DFT results

With r2SCAN+rVV10, we obtain for the reaction Ta-N + NH3 → Ta-NH2 + H-N of one molecule with one Ta-N bond in Ta3N5 with an amorphous structure (at one 1.97 Å bond picked for a low transition state, with the attacked Ta bonded to 5 N, and the leaving N to 3 Ta at angles of 100° and 135° to the bond) (remark: a learned potential made the glass; other bonds change too; the attacked bond doesn't fully break) a zero-point correction to the transition-state energy (relative to the free gas and the empty glass) of -0.01 eV and a zero-point correction to the reaction energy (from the free gas and the empty glass) of 0.14 eV.
Calculations on the etch step (*N)2SiF2 + Cl(g) → (*N)SiClF2 + *N• (Cl• breaking the Si-N back bond, from the Si side; once the site has reacted with 1 HF) on amorphous Si3N4 with 4.3 F and 4.3 NH per nm² (at a site where one Si atom starts bonded to F at 1.58, F at 1.58, N at 1.73, N at 1.74 Å, 1.16 nm² cell) with r2SCAN+rVV10 (remark: one patch of a glass that a learned potential made; one site of one small amorphous model; the saddle covers only a later part of the step; the surface is metastable, as it has a lower form; without the halogen atom's spin-orbit coupling) yield a zero-point correction to the transition-state energy (relative to the separated reactants) of 0.00 eV.
Calculations on the reaction Si-CH3 + HBr → Si-Br + CH4 of one molecule with one Si-CH3 bond in a-SiC:H with 42 at.% H (modeled as Si40C44H60) (at one 1.86 Å bond picked as typical, with the attacked Si bonded to 4 C, and the leaving C to 3 H and 1 Si at angles of 107°, 113° and 114° to the bond) with r2SCAN+rVV10 (remark: the glass is a bond-switching model; the highest of 2 saddles) yield a zero-point correction to the transition-state energy (relative to the free gas and the empty glass) of 0.14 eV.
Calculations on the reaction Sn-O + H2O → Sn-OH + H-O of one molecule with one Sn-O bond in SnO2 with an amorphous structure (at one 1.93 Å bond picked for a low transition state, with the attacked Sn bonded to 5 O, and the leaving O to 2 Sn at an angle of 128° to the bond) with r2SCAN+rVV10 (remark: a learned potential made the glass; the attacked bond doesn't fully break) yield a zero-point correction to the transition-state energy (relative to the free gas and the empty glass) of 0.03 eV.
Calculations on the reaction O-H* + TiBr4 → O-TiBr3* + HBr (first ligand exchange) on hydroxylated anatase TiO2(001) surface with a terminal OH density of 4.7 nm⁻² (1.28 nm² cell) with r2SCAN+rVV10 yield a zero-point correction to the transition-state energy (relative to the separated reactants) of -0.11 eV and a zero-point correction to the reaction energy (from the separated reactants to the separated products) of -0.12 eV.
Calculations on the reaction Si-O + HCl → Si-Cl + H-O of one molecule with one Si-O bond in borosilicate glass (BSG) with 4 B atoms per 15 Si atoms (Si30B8O72 cell) (at one 1.62 Å bond picked for a low transition state, with the attacked Si bonded to 4 O, and the leaving O to 1 B and 1 Si at an angle of 136° to the bond) with r2SCAN+rVV10 (remark: the glass is a bond-switching model; rough, as the saddle's unstable mode wasn't resolved) yield a zero-point correction to the transition-state energy (relative to the free gas and the empty glass) of 0.13 eV.
With r2SCAN+rVV10, we obtain for the reaction Si-O + CH3OH → Si-OCH3 + H-O of one molecule with one Si-O bond in Si27C18O45H54 model of porous organosilicate glass (SiCOH) with two methyls for every three silicon atoms (at one 1.63 Å bond picked for a low product, with the attacked Si bonded to 3 O and 1 C, and the leaving O to 2 Si at an angle of 138° to the bond) (remark: the glass is a bond-switching model; the highest of 2 saddles; a higher saddle may lie on the way) a zero-point correction to the transition-state energy (relative to the free gas and the empty glass) of -0.04 eV.
With r2SCAN+rVV10, we obtain for the reaction Si-C + H2 → Si-H + H-C of one molecule with one Si-C bond in hydrogenated amorphous silicon carbonitride (SiCN:H) with 21% H (modelled as Si46N32C26H28) (at one 2.03 Å bond picked for a low transition state, with the attacked Si bonded to 2 N and 2 C, and the leaving C to 4 Si at angles of 112°, 121° and 131° to the bond) (remark: the glass is a bond-switching model; other bonds change too; this glass's gap and easiest reactions may be those of defects) a zero-point correction to the transition-state energy (relative to the free gas and the empty glass) of 0.11 eV.
With r2SCAN+rVV10, we obtain for the reaction Y-O + NH3 → Y-NH2 + H-O of one molecule with one Y-O bond in Y2O3 with an amorphous structure (at one 2.19 Å bond picked for a low transition state, with the attacked Y bonded to 6 O, and the leaving O to 3 Y at angles of 113° and 124° to the bond) (remark: a learned potential made the glass; other bonds change too; the attacked bond doesn't fully break; includes a lasting rearrangement of the glass) a zero-point correction to the transition-state energy (relative to the free gas and the empty glass) of -0.03 eV and a zero-point correction to the reaction energy (from the free gas and the empty glass) of 0.05 eV.
Calculations on the reaction Ge-Se + HCl → Ge-Cl + H-Se of one molecule with one Ge-Se bond in GeSe with an amorphous structure (at one 2.41 Å bond picked for a low transition state, with the attacked Ge bonded to 1 Se and 3 Ge, and the leaving Se to 2 Ge at an angle of 113° to the bond) with r2SCAN+rVV10 (remark: a learned potential made the glass; the attacked bond doesn't fully break) yield a zero-point correction to the transition-state energy (relative to the free gas and the empty glass) of 0.00 eV and a zero-point correction to the reaction energy (from the free gas and the empty glass) of 0.04 eV.
With r2SCAN+rVV10, we obtain for the etch step (*O)3SiF + HF(g) + H2O(g) → (*O)2SiF2 + *OH + H2O(g) (HF breaking the Si-O back bond, with H2O as the proton's relay) on α-cristobalite SiO2(101) with 4.9 NH2 per nm² (1.63 nm² cell) (remark: the surface is metastable, as it has a lower form) a zero-point correction to the transition-state energy (relative to the separated reactants) of 0.21 eV and a zero-point correction to the reaction energy (from the separated reactants to the separated products) of 0.10 eV.
Calculations on the etch step (*Si)2(*SiH)Si• + Cl2(g) → (*Si)2(*SiH)SiCl + Cl(g) (the dangling bond taking Cl from Cl2) on (2×1)-reconstructed Si(100) surface with each dimer atom capped by a single H (1.18 nm² cell) with r2SCAN+rVV10 (remark: without the halogen atom's spin-orbit coupling) yield a zero-point correction to the transition-state energy (relative to the separated reactants) of 0.00 eV and a zero-point correction to the adsorption energy before reaction of 0.01 eV.
Calculations on the reaction Si-O + H2 → Si-H + H-O of one molecule with one Si-O bond in La2Si2O7 with an amorphous structure (at one 1.63 Å bond picked for a low transition state, with the attacked Si bonded to 4 O, and the leaving O to 1 Si and 2 La at angles of 99° and 124° to the bond) with r2SCAN+rVV10 (remark: a learned potential made the glass; other bonds change too; the highest of 2 saddles; rough, as the saddle's unstable mode wasn't resolved; includes a lasting rearrangement of the glass; a higher saddle may lie on the way) yield a zero-point correction to the transition-state energy (relative to the free gas and the empty glass) of 0.17 eV.
Calculations on the reaction O-GaEt2* + O3 → O-GaEt(CH2CH2-OOOH)* (oxidant's insertion; following O-H* + GaEt3 → O-GaEt2* + C2H6; the grafted Ga is bonded to one O and one OH of the surface) on (010)-oriented β-Ga2O3 with a hydroxylated surface, 5.8 terminal and 5.8 bridge-bonded OH per nm² (1.37 nm² cell) with r2SCAN+rVV10 yield a zero-point correction to the transition-state energy (relative to the separated reactants) of -0.10 eV and a zero-point correction to the reaction energy (from the separated reactants to the product) of 0.14 eV.